DFT results

Compound	Space group	Case	Theory	Remark	Result
Si(100)-(2×1), with one H on each dimer atom	-	band of the C-C stretch of CH3 bonded to C (mixed with the C-C stretch of CH bonded to two C; the higher in wavenumber of 2 such; 2 modes per cell) at the reacting site after the step Si-H* + Ir(acac)3 → Si-Ir(acac)2* + Hacac, 1.2 nm² cell	rev-vdW-DF2	not checked against measurements; the product may have lower forms	infrared intensity (per cell, field normal to the surface) 3.9 km/mol
periodic bulk crystal of SnF4	I4/mmm	etch reaction SnF4(s) + 4 Htfac(g) → Sn(tfac)4(g) + 4 HF(g) (tfac = trifluoroacetylacetonate)	RPBE//r2SCAN+rVV10	only r2SCAN+rVV10 has a lab check's verdict	overall reaction energy per atom removed 2.10 eV